Simulation summary

Crystal & Space group & Case & Method & Result \\
\hline
IrO$_2$ (iridium oxide) & P4$_2$/mnm, tetragonal & Co diffusion via vacancies, substituting for Ir, as a complex with a vacant Ir site & RPBE on r2SCAN geometries & Co magnetic moment in the lowest-energy configuration 2.47 μB \\
TiSi (titanium monosilicide) & Pnma, orthorhombic & Co diffusion via vacancies, Ti-site substitution plus Ti vacancy, b < c < a cell convention & optB86b-vdW on r2SCAN geometries & Co magnetic moment at the saddle point 0 μB \\